First-principles data

Calculations on Sc2AgZn2 (P4/mbm) with r2SCAN yield a reflectivity (450 nm) of 61 %, a reflectivity (550 nm) of 47 %, a reflectivity (633 nm) of 54 % and a reflectivity (650 nm) of 56 %.

With r2SCAN, we obtain for Ti$_4$Ta$_2$In intermetallic (No. 12) a mean Bader basin volume V$_{Bader}$ of Ti of 14.1 Å^3, a mean Bader basin volume V$_{Bader}$ of Ta of 22.5 Å^3 and a mean Bader basin volume V$_{Bader}$ of In of 26.3 Å^3.

With r2SCAN+rVV10, we obtain for the zirconium tantalum selenide ZrTaSe$_4$ (No. 12) an interband part of Im ε(ω) at a photon energy of 3 eV of 3.6 and an interband part of Im ε(ω) at a photon energy of 5 eV of 9.6.

Calculations on Pd2Pt3Sb2 (C2/m) with r2SCAN yield a width of the energy range where the principal components of Re ε differ in sign of 0.00 eV and an avg. Im ε$_{inter}$ for λ from 800 to 2500 nm of 46.